Relaxed structures from a DFT study of AlAs (F-43m); in biaxial tension in (111)

They can include metastable forms, forms that only their symmetry keeps from distorting, and reference structures, such as a clean host or a free molecule. Many lattices were held, and may come from another functional.

The crystal (AlAs), relaxed in r2SCAN with its biaxial tensile strain held at 0.8% and its other strains free:
{"group": "R3m", "cell": {"a": 4.045, "c": 9.792}, "sites": [["Al", "3a", 0, 0, 0.9994], ["As", "3a", 0, 0, 0.2506]]}

The crystal (AlAs), relaxed in r2SCAN with its biaxial tensile strain held at 2% and its other strains free:
{"group": "R3m", "cell": {"a": 4.093, "c": 9.737}, "sites": [["Al", "3a", 0, 0, 0.9986], ["As", "3a", 0, 0, 0.2514]]}

The crystal (AlAs), relaxed in r2SCAN with its biaxial tensile strain held at 4% and its other strains free:
{"group": "R3m", "cell": {"a": 4.173, "c": 9.656}, "sites": [["Al", "3a", 0, 0, 0.9975], ["As", "3a", 0, 0, 0.2525]]}

The crystal (AlAs), relaxed in r2SCAN with its biaxial tensile strain held at 6% and its other strains free:
{"group": "R3m", "cell": {"a": 4.254, "c": 9.579}, "sites": [["Al", "3a", 0, 0, 0.9965], ["As", "3a", 0, 0, 0.2535]]}

The crystal (AlAs), relaxed in r2SCAN with its biaxial tensile strain held at 8% and its other strains free:
{"group": "R3m", "cell": {"a": 4.334, "c": 9.508}, "sites": [["Al", "3a", 0, 0, 0.9956], ["As", "3a", 0, 0, 0.2544]]}

The crystal (AlAs), relaxed in r2SCAN with its biaxial tensile strain held at 10% and its other strains free:
{"group": "R3m", "cell": {"a": 4.414, "c": 9.445}, "sites": [["Al", "3a", 0, 0, 0.9949], ["As", "3a", 0, 0, 0.2551]]}

The crystal (AlAs), relaxed in r2SCAN with its biaxial tensile strain held at 12% and its other strains free:
{"group": "R3m", "cell": {"a": 4.495, "c": 9.386}, "sites": [["Al", "3a", 0, 0, 0.9942], ["As", "3a", 0, 0, 0.2558]]}

The crystal (AlAs), relaxed in r2SCAN with its biaxial tensile strain held at 14% and its other strains free:
{"group": "R3m", "cell": {"a": 4.575, "c": 9.33}, "sites": [["Al", "3a", 0, 0, 0.9936], ["As", "3a", 0, 0, 0.2564]]}

The crystal (AlAs), relaxed in r2SCAN with its biaxial tensile strain held at 16% and its other strains free:
{"group": "R3m", "cell": {"a": 4.655, "c": 9.278}, "sites": [["Al", "3a", 0, 0, 0.9931], ["As", "3a", 0, 0, 0.2569]]}

The crystal (AlAs), relaxed in r2SCAN with its biaxial tensile strain held at 18% and its other strains free:
{"group": "R3m", "cell": {"a": 4.735, "c": 9.226}, "sites": [["Al", "3a", 0, 0, 0.9926], ["As", "3a", 0, 0, 0.2574]]}

The crystal (AlAs), relaxed in r2SCAN with its biaxial tensile strain held at 22% and its other strains free:
{"group": "R3m", "cell": {"a": 4.896, "c": 9.128}, "sites": [["Al", "3a", 0, 0, 0.9917], ["As", "3a", 0, 0, 0.2583]]}

The crystal (AlAs), relaxed in r2SCAN with its biaxial tensile strain held at 24% and its other strains free:
{"group": "R3m", "cell": {"a": 4.976, "c": 9.08}, "sites": [["Al", "3a", 0, 0, 0.9913], ["As", "3a", 0, 0, 0.2587]]}

The crystal (AlAs), relaxed in r2SCAN with its biaxial tensile strain held at 26% and its other strains free:
{"group": "R3m", "cell": {"a": 5.056, "c": 9.03}, "sites": [["Al", "3a", 0, 0, 0.9908], ["As", "3a", 0, 0, 0.2592]]}

The crystal (AlAs), relaxed in r2SCAN with its biaxial tensile strain held at 20% and its other strains free:
{"group": "R3m", "cell": {"a": 4.816, "c": 9.176}, "sites": [["Al", "3a", 0, 0, 0.9921], ["As", "3a", 0, 0, 0.2579]]}

The crystal (AlAs), relaxed in PBEsol with its biaxial tensile strain held at 0.8% and its other strains free:
{"group": "R3m", "cell": {"a": 4.045, "c": 9.787}, "sites": [["Al", "3a", 0, 0, 0.9994], ["As", "3a", 0, 0, 0.2506]]}

The crystal (AlAs), relaxed in PBEsol with its biaxial tensile strain held at 2% and its other strains free:
{"group": "R3m", "cell": {"a": 4.093, "c": 9.726}, "sites": [["Al", "3a", 0, 0, 0.9985], ["As", "3a", 0, 0, 0.2515]]}

The crystal (AlAs), relaxed in PBEsol with its biaxial tensile strain held at 4% and its other strains free:
{"group": "R3m", "cell": {"a": 4.173, "c": 9.632}, "sites": [["Al", "3a", 0, 0, 0.9971], ["As", "3a", 0, 0, 0.2529]]}

The crystal (AlAs), relaxed in PBEsol with its biaxial tensile strain held at 6% and its other strains free:
{"group": "R3m", "cell": {"a": 4.254, "c": 9.545}, "sites": [["Al", "3a", 0, 0, 0.996], ["As", "3a", 0, 0, 0.254]]}

The crystal (AlAs), relaxed in PBEsol with its biaxial tensile strain held at 8% and its other strains free:
{"group": "R3m", "cell": {"a": 4.334, "c": 9.469}, "sites": [["Al", "3a", 0, 0, 0.995], ["As", "3a", 0, 0, 0.255]]}

The crystal (AlAs), relaxed in PBEsol with its biaxial tensile strain held at 10% and its other strains free:
{"group": "R3m", "cell": {"a": 4.414, "c": 9.395}, "sites": [["Al", "3a", 0, 0, 0.9941], ["As", "3a", 0, 0, 0.2559]]}

The crystal (AlAs), relaxed in PBEsol with its biaxial tensile strain held at 12% and its other strains free:
{"group": "R3m", "cell": {"a": 4.495, "c": 9.324}, "sites": [["Al", "3a", 0, 0, 0.9932], ["As", "3a", 0, 0, 0.2568]]}

The crystal (AlAs), relaxed in PBEsol with its biaxial tensile strain held at 14% and its other strains free:
{"group": "R3m", "cell": {"a": 4.575, "c": 9.258}, "sites": [["Al", "3a", 0, 0, 0.9924], ["As", "3a", 0, 0, 0.2576]]}

The crystal (AlAs), relaxed in PBEsol with its biaxial tensile strain held at 16% and its other strains free:
{"group": "R3m", "cell": {"a": 4.655, "c": 9.196}, "sites": [["Al", "3a", 0, 0, 0.9917], ["As", "3a", 0, 0, 0.2583]]}

The crystal (AlAs), relaxed in PBEsol with its biaxial tensile strain held at 18% and its other strains free:
{"group": "R3m", "cell": {"a": 4.735, "c": 9.136}, "sites": [["Al", "3a", 0, 0, 0.991], ["As", "3a", 0, 0, 0.259]]}

The crystal (AlAs), relaxed in PBEsol with its biaxial tensile strain held at 20% and its other strains free:
{"group": "R3m", "cell": {"a": 4.816, "c": 9.073}, "sites": [["Al", "3a", 0, 0, 0.9903], ["As", "3a", 0, 0, 0.2597]]}

The crystal (AlAs), relaxed in PBEsol with its biaxial tensile strain held at 24% and its other strains free:
{"group": "R3m", "cell": {"a": 4.976, "c": 8.944}, "sites": [["Al", "3a", 0, 0, 0.9889], ["As", "3a", 0, 0, 0.2611]]}

The crystal (AlAs), relaxed in PBEsol with its biaxial tensile strain held at 26% and its other strains free:
{"group": "R3m", "cell": {"a": 5.056, "c": 8.88}, "sites": [["Al", "3a", 0, 0, 0.9882], ["As", "3a", 0, 0, 0.2618]]}

The crystal (AlAs), relaxed in PBEsol with its biaxial tensile strain held at 22% and its other strains free:
{"group": "R3m", "cell": {"a": 4.896, "c": 9.009}, "sites": [["Al", "3a", 0, 0, 0.9896], ["As", "3a", 0, 0, 0.2604]]}

The crystal (AlAs), relaxed in RPBE with its biaxial tensile strain held at 0.8% and its other strains free:
{"group": "R3m", "cell": {"a": 4.112, "c": 9.956}, "sites": [["Al", "3a", 0, 0, 0.9995], ["As", "3a", 0, 0, 0.2505]]}

The crystal (AlAs), relaxed in RPBE with its biaxial tensile strain held at 2% and its other strains free:
{"group": "R3m", "cell": {"a": 4.161, "c": 9.903}, "sites": [["Al", "3a", 0, 0, 0.9987], ["As", "3a", 0, 0, 0.2513]]}

The crystal (AlAs), relaxed in RPBE with its biaxial tensile strain held at 4% and its other strains free:
{"group": "R3m", "cell": {"a": 4.242, "c": 9.827}, "sites": [["Al", "3a", 0, 0, 0.9977], ["As", "3a", 0, 0, 0.2523]]}

The crystal (AlAs), relaxed in RPBE with its biaxial tensile strain held at 6% and its other strains free:
{"group": "R3m", "cell": {"a": 4.324, "c": 9.754}, "sites": [["Al", "3a", 0, 0, 0.9968], ["As", "3a", 0, 0, 0.2532]]}

The crystal (AlAs), relaxed in RPBE with its biaxial tensile strain held at 8% and its other strains free:
{"group": "R3m", "cell": {"a": 4.405, "c": 9.688}, "sites": [["Al", "3a", 0, 0, 0.996], ["As", "3a", 0, 0, 0.254]]}

The crystal (AlAs), relaxed in RPBE with its biaxial tensile strain held at 10% and its other strains free:
{"group": "R3m", "cell": {"a": 4.487, "c": 9.629}, "sites": [["Al", "3a", 0, 0, 0.9953], ["As", "3a", 0, 0, 0.2547]]}

The crystal (AlAs), relaxed in RPBE with its biaxial tensile strain held at 12% and its other strains free:
{"group": "R3m", "cell": {"a": 4.569, "c": 9.574}, "sites": [["Al", "3a", 0, 0, 0.9947], ["As", "3a", 0, 0, 0.2553]]}

The crystal (AlAs), relaxed in RPBE with its biaxial tensile strain held at 14% and its other strains free:
{"group": "R3m", "cell": {"a": 4.65, "c": 9.523}, "sites": [["Al", "3a", 0, 0, 0.9942], ["As", "3a", 0, 0, 0.2558]]}

The crystal (AlAs), relaxed in RPBE with its biaxial tensile strain held at 16% and its other strains free:
{"group": "R3m", "cell": {"a": 4.732, "c": 9.474}, "sites": [["Al", "3a", 0, 0, 0.9937], ["As", "3a", 0, 0, 0.2563]]}

The crystal (AlAs), relaxed in RPBE with its biaxial tensile strain held at 18% and its other strains free:
{"group": "R3m", "cell": {"a": 4.813, "c": 9.426}, "sites": [["Al", "3a", 0, 0, 0.9933], ["As", "3a", 0, 0, 0.2567]]}

The crystal (AlAs), relaxed in RPBE with its biaxial tensile strain held at 22% and its other strains free:
{"group": "R3m", "cell": {"a": 4.976, "c": 9.34}, "sites": [["Al", "3a", 0, 0, 0.9926], ["As", "3a", 0, 0, 0.2574]]}

The crystal (AlAs), relaxed in RPBE with its biaxial tensile strain held at 24% and its other strains free:
{"group": "R3m", "cell": {"a": 5.058, "c": 9.299}, "sites": [["Al", "3a", 0, 0, 0.9923], ["As", "3a", 0, 0, 0.2577]]}

The crystal (AlAs), relaxed in RPBE with its biaxial tensile strain held at 26% and its other strains free:
{"group": "R3m", "cell": {"a": 5.14, "c": 9.256}, "sites": [["Al", "3a", 0, 0, 0.9919], ["As", "3a", 0, 0, 0.2581]]}

The crystal (AlAs), relaxed in RPBE with its biaxial tensile strain held at 20% and its other strains free:
{"group": "R3m", "cell": {"a": 4.895, "c": 9.385}, "sites": [["Al", "3a", 0, 0, 0.9929], ["As", "3a", 0, 0, 0.2571]]}
